Simulation summary

gaseous WCl5(OSiMe3), name: pentachloro(trimethylsiloxo)tungsten | ωB97X-D3(BJ) | largest Cl–W–O bond angle: 175 degrees